At the PBEsol level, SbNbS4 (I-4) shows a hole mass (harmonic mean over directions) of 0.506 m_e.

At the PBEsol level, SnO₂ (C222₁) (remark: doubtful) shows a hole mass (harmonic mean over directions) of 7.421 m_e.

At the r²SCAN level, ordered CdS₀.₂₅Se₀.₅Te₀.₂₅ (Pm) (-1% (001) biaxial strain) shows a hole mass (harmonic mean over directions) of 0.273 m_e, an energy relative to the unstrained cell of 1.458 meV/atom and a mean in-plane stress, positive in tension of -0.683 GPa.

According to PBEsol, Y₂O₂Se (P3̄m1) has a hole mass (harmonic mean over directions) of 0.617 m_e.

At the PBEsol level, ordered Ge₀.₂₅Si₀.₇₅O₂ (P2/m) (+2% (001) biaxial strain) shows a hole mass (harmonic mean over directions) of 1.313 m_e.

At the RPBE level, ordered Ga₀.₂Al₀.₈As (I4̄) shows a hole mass (harmonic mean over directions) of 0.207 m_e.

At the rev-vdW-DF2 level, ScGe₂SbTe₅ (P3m1) (-1.5% (0001) biaxial strain) shows a hole mass (harmonic mean over directions) of 0.126 m_e, an energy relative to the unstrained cell of 3.559 meV/atom and a mean in-plane stress, positive in tension of -1.294 GPa.

At the GFN1-xTB (tight binding) level, ordered Sn₀.₁Si₀.₉ (I4̄) shows a hole mass (harmonic mean over directions) of 0.274 m_e, a shear modulus (Hill average) of 43.44 GPa, a Young's modulus (Hill average) of 111.5 GPa, an elastic constant C11 of 135.4 GPa and an elastic constant C12 of 56.49 GPa.

At the PBEsol+D3(BJ) level, β-K₂CO₃ (remark: doubtful) shows a hole mass (harmonic mean over directions) of 3.106 m_e.

According to PBEsol, GeTi2O6 (C2) (remark: doubtful) has a hole mass (harmonic mean over directions) of 2.696 m_e.

According to r²SCAN+D3(BJ), WSeTe (P6̄m2) has a hole mass (harmonic mean over directions) of 0.626 m_e.

At the PBEsol level, HfTiO4 (I-4m2) (-1.2% biaxial strain in the (001) plane) shows a hole mass (harmonic mean over directions) of 2.801 m_e, an energy relative to the unstrained cell of 3.339 meV/atom and a mean in-plane stress, positive in tension of -3.393 GPa.

According to PBEsol, ordered Hf₀.₂₅Ti₀.₇₅O₂ (Cmmm) (under biaxial strain of +1.5% in the (010) plane, other dimensions fixed) has a hole mass (harmonic mean over directions) of 2.498 m_e and a mean in-plane stress, positive in tension of 8.989 GPa.

According to PBE+D3(BJ), B₂NP (P6̄m2) (external pressure of 3 GPa) has a hole mass (harmonic mean over directions) of 0.091 m_e.

According to LDA, Au₃AsS₃ (R3c) has a hole mass (harmonic mean over directions) of 0.470 m_e.

At the r²SCAN+rVV10 level, GaAl2As3 (Imm2) shows a hole mass (harmonic mean over directions) of 0.222 m_e.

According to GFN1-xTB (tight binding), WMo3S8 (Imm2) (remark: doubtful) has a hole mass (harmonic mean over directions) of 1.199 m_e.

At the rev-vdW-DF2 level, PbZnS₂ (P6̄m2) shows a hole mass (harmonic mean over directions) of 1.376 m_e.

According to r²SCAN, In4GaAlN6 (Cm) has a hole mass (harmonic mean over directions) of 0.324 m_e.

At the LDA level, w-BN (P63mc) (+3% uniaxial strain along [0001]) shows a hole mass (harmonic mean over directions) of 0.737 m_e, an energy relative to the unstrained cell of 16.25 meV/atom and a uniaxial stress, positive in tension of 29.20 GPa.

According to r²SCAN, pyrochlore Y₂Mn₂O₇ (uniaxial strain ∥ [001]: -2.25%) has a hole mass (harmonic mean over directions) of 1.721 m_e and a largest spin moment on one atom of 2.679 μB.

At the RPBE level, InP (uniaxial strain ∥ [110]: +1.5%) shows a hole mass (harmonic mean over directions) of 0.118 m_e. When unstrained InP (F-43m) is measured, the hole mass is 0.64 m_e.

According to GLLB-SC, a sheet of BiSb3Te6 (remark: doubtful) has a hole mass (harmonic mean over directions) of 0.521 m_e.

According to r²SCAN, ZrSiC₂ (P3m1) (remark: doubtful) has a hole mass (harmonic mean over directions) of 2.864 m_e.

At the r²SCAN level, HgCd2S2Se (P3m1) shows a hole mass (harmonic mean over directions) of 0.168 m_e.

At the PBE level, Cs5RbCl6 (P2/m) (remark: doubtful) shows a hole mass (harmonic mean over directions) of 1.540 m_e.

According to LAK, Sn2WSiO8 (R3m) has a hole mass (harmonic mean over directions) of 3.122 m_e.

According to PBE, ScGaO₃ (Cm) (-2.4% (010) biaxial strain) (remark: doubtful) has a hole mass (harmonic mean over directions) of 2.262 m_e.

According to WC, HfZrO4 (P-4m2) (+0.8% uniaxial strain along [110]) (remark: doubtful) has a hole mass (harmonic mean over directions) of 1.539 m_e.

At the r²SCAN level, LiBiV₄O₁₂ (P1̄) shows a hole mass (harmonic mean over directions) of 1.048 m_e.

According to PBE, CaTiO2Te (P4/mmm) (remark: doubtful) has a hole mass (harmonic mean over directions) of 1.646 m_e.

According to GLLB-SC, cubic BaSnO3 (Pm-3m) (-0.5% uniaxial strain along [001]) (remark: doubtful) has a hole mass (harmonic mean over directions) of 1.205 m_e.